{"formula": "bare (110)-oriented tungsten surface", "case": "surface W atom (bonded to H and 10 W, and to Si of the adsorbate; 0.1 Å above the adsorbate-free surface's top heavy atom) beside reacted SiH(NMe2)3 (split into C6H18N3Si (on W) and H (on W)), surface concentration Γ = 0.88 nm⁻²", "xc": "RPBE ΔSCF on r2SCAN+rVV10 geometries", "remark": "its lab check passed, but had no case like this; other products may be lower", "core-level W 4f7/2 binding energy (from the Fermi level, calibrated to one measured line) [eV]": 31.10, "core-level W 4f7/2 binding-energy shift (relative to the substrate's own line) [eV]": -0.30}
{"formula": "W(110)/amorphous HfO₂/W(110) stack", "case": "W atom (bonded to 14 W at 2.71 to 3.20 Å; 4.4 Å into the electrode from the electrode's outer plane) in a stack", "xc": "LAK ΔSCF on r2SCAN geometries", "remark": "atoms' shifts narrowly missed their lab check; one small model of the interface; the stack has a lower, rebuilt form", "core-level W 4f7/2 binding energy (from the Fermi level, calibrated to one measured line) [eV]": 31.14, "core-level W 4f binding-energy shift (relative to the mean line inside the electrode) [eV]": -0.02}